{"formula": "MgHgBeS3", "sg": "P3m1", "case": "(11-20) surface, 3.9 Å film", "xc": "r2SCAN+rVV10", "remark": "doubtful: it includes the strain energy of another functional's geometry", "γ_surf [J/m^2]": 0.34}
{"formula": "A15 Nb3Al", "sg": "Pm-3n", "case": "Bi substituting for Nb, 1 in 24", "xc": "SevenNet-l3i5 (machine-learned potential)", "substitutional energy [eV]": 1.01}
{"formula": "TaNbC2", "sg": "I41/amd", "case": "(101) surface, 4.0 Å film", "xc": "r2SCAN", "mean nearest-neighbor separation [Å]": 2.033, "slab thickness between the outermost nuclei [Å]": 3.037, "separation of the closest pair of atoms [Å]": 1.985}
{"formula": "Ir6Hf3Sc2Y", "sg": "Immm, orthorhombic", "xc": "SG4", "volume [Å³/atom]": 17.1}
{"formula": "La6Sc3Pd2Ir10Sb9", "sg": "P2", "case": "far pair", "xc": "r2SCAN+SOC", "remark": "doubtful: it includes the strain energy of another functional's geometry", "pairwise interaction energy ΔE_int (positive = repulsive) [eV]": 0.293}
{"formula": "(1 0 0) Mo7W5 surface", "sg": "C2/m, monoclinic", "case": "13.3 Å thick film", "xc": "HSE06", "computed VBM–CBM gap [eV]": 0.00}
{"formula": "Ag3AsSe4", "sg": "P-43m, cubic", "case": "neutral Ag-on-As antisite, 32 atoms per supercell, pure elements as reference", "xc": "SevenNet-0 (machine-learned potential)", "defect formation energy [eV]": 1.53}
{"formula": "(0 1 0) SnAg2SSe2 surface", "sg": "Cmc2_1, orthorhombic", "case": "3.6 Å thick film", "xc": "LDA", "conduction band minimum below the vacuum level [eV]": 4.44}
{"formula": "Cu2Ti4O", "sg": "Fd-3m, cubic", "xc": "HSE06", "D(E) averaged from about 0.4 eV below to about 0.4 eV above E_F [states/eV per atom]": 0.337, "near-E_F spin polarization [%]": -11.16, "highest spin moment of any atom [μ_B]": 0.489}
{"formula": "Au2In6Sn", "sg": "P-3m1", "case": "neutral Au vacancy, 36-atom cell, from the pure elements", "xc": "r2SCAN", "defect formation energy [eV]": 1.30}
{"formula": "ZnBaS2", "sg": "P4_2/m, tetragonal", "xc": "MGGAC", "electron effective mass [m_0]": 0.44}
{"formula": "Al4Ga4N7P", "sg": "Cm, monoclinic", "xc": "HSE06", "computed largest E_g near the Fermi energy [eV]": 0.903, "computed energy gap between occupied and unoccupied states [eV]": 0.903}
{"formula": "CdZn7Cs2P2As4", "sg": "Fmm2, orthorhombic", "xc": "HSE06", "computed VBM–CBM gap [eV]": 0.56}
{"formula": "Cs2Na2SeTe", "sg": "P4mm", "xc": "PET-OMat-S (machine-learned potential)", "volume [Å³/atom]": 38.2}
{"formula": "(0001) CoRu3 surface", "sg": "P6_3/mmc, hexagonal", "case": "8.3 Å thick film", "xc": "r2SCAN", "work function φ [eV]": 5.12}
{"formula": "In8N5P3", "sg": "Pm", "case": "Pb substituting for In (site 5 of 8), 1 in 16", "xc": "HSE06", "D(E) averaged from about 0.4 eV below to about 0.4 eV above E_F [states/eV per atom]": 0.074}